Calculated properties

Within HSE06, the magnesium–manganese complex (Mg(Ga)–Mn(Ga)) in GaN (gallium nitride) (charge -1, spin 2, about Cs symmetry, nucleus: Ga with 4 N at 1.92 to 1.96 Å, 3.21 Å from the atom with the most spin, mean of 2 alike) is found to have a ⁶⁹Ga nuclear quadrupole coupling eQV_zz/h of -10.9 MHz, an EFG asymmetry parameter η of 0.16, a net spin within the atom's Voronoi cell of 0.007 electrons, a site-projected net spin of s character (PAW sphere) of 0.002 electrons, a N_p↑ − N_p↓ in the atom's PAW sphere of 0.003 electrons and a d-orbital spin population in the atom's PAW sphere of 0.002 electrons.